compound; symmetry; system; theory; remark; result
Sr2PbGeO6; Fm-3m; -; DFT-LDA; -; cell volume per atom 12.8 Å³/atom
Sr6CN2Te; #123; at a pressure of 6 GPa; DFT (PBEsol); -; "unit cell dimension a 4.836 Å; unit-cell edge length c 9.782 Å; theoretical density 5.033 g/cm³; ⟨dNN⟩ 2.613 Å; shortest center-to-vertex distance in the Sr coordination polyhedron 2.413 Å; maximum first-shell Sr–neighbour separation r_max 2.479 Å"
In2Ga2AlN5; #21; -; r2SCAN meta-GGA; doubtful: it includes the strain energy of another functional's geometry; energy difference ΔE with respect to the Imm2 ordered configuration -0.674 meV per atom
AlB2N3; Cm; -; MS2; -; me* 1.37 m0
Ni3TlTe3; #176; -; SevenNet-l3i5 (machine-learned potential); -; "elastic modulus C44 7.53 GPa; Voigt-Reuss-Hill Poisson ratio ν_VRH 0.384; longitudinal sound speed in the polycrystalline material 2.372 km s⁻¹; transverse elastic wave velocity in the polycrystal 1.028 km s⁻¹; Debye temperature (elastic) 121.2 K"
Ru4PbSi3; #146; -; MACE-MPA-0 (machine-learned potential); -; "elastic modulus C44 78.67 GPa; Voigt-Reuss-Hill Poisson ratio ν_VRH 0.293; longitudinal sound speed in the polycrystalline material 5.086 km s⁻¹; transverse elastic wave velocity in the polycrystal 2.753 km s⁻¹; Debye temperature (elastic) 370.9 K"
ZrTi3O8; #3; at a pressure of 15 GPa; MACE-MPA-0 (machine-learned potential); without LO-TO splitting; highest optical phonon frequency at Γ 786 cm-1
ZrSnS4; #10; uniaxial strain ε = -1% along [001]; PET-OMAD-S+D3(BJ) (machine-learned potential); -; "total energy per atom referenced to zero strain 0.597 meV per atom; uniaxial stress (+ tensile, − compressive) -0.924 GPa"
PbSn4Te5; #139; +3% isotropic strain within the (100) plane; DFT-LDA; -; "total energy per atom referenced to zero strain 16.43 meV per atom; average of the two in-plane principal stresses (tension taken as positive) 2.666 GPa"
GaTe; -; 2D form; HSE06@PBE; -; computed Eg^dir 2.719 eV
CsAgO; #139; I-4m2 starting geometry; DFT (PBEsol); -; energy relative to the I4/mmm phase -0.01 meV per atom
CsBa2PI2; P-6m2; on the lattice of CsBa2PBr2; DFT-LDA; doubtful; directionally averaged hole effective mass (harmonic mean) 1.215 m0